Calculated properties

At the HISS level, NpPd2Ge2 (space group I4/mmm) (remark: doubtful: it relaxed to a cell whose proportions differ from the given one's by over 8%) shows a volume of 18.8 Å³/atom. According to r2SCAN meta-GGA, Y2PdZn (space group P4/mmm) has a volume of 22.0 Å³/atom. At the vdW-DF2 level, Cu4LiAl (space group C2/m) (+1% uniaxial strain along [001]) shows a volume of 13.6 Å³/atom. According to SevenNet-l3i5 (machine-learned potential), Ba2GaO4 (space group I4/mmm) has a volume of 16.1 Å³/atom.